Within HSE06 hybrid DFT, monoclinic N2OZr2 in C2/m, no. 12 is found to have a calculated E_gap of 2.90 eV.

The (001) surface plane of tetragonal CaGe6Ni4 in I-42m, no. 121 (thickness t = 4.4 Å) was studied in HSE06 hybrid DFT, where its calculated E_gap equals 0.00 eV.

A slab cut parallel to the (001) plane of CaMgS2 (around 8 Å in thickness, indices relative to the ordered structure's axes) was studied in HSE06 hybrid DFT, where its calculated E_gap equals 4.12 eV.

The (10-10) surface plane of trigonal AgCo2 in P-3m1, no. 164 (thickness t = 6.8 Å) was studied in r2SCAN meta-GGA, where its calculated E_gap equals 0.00 eV.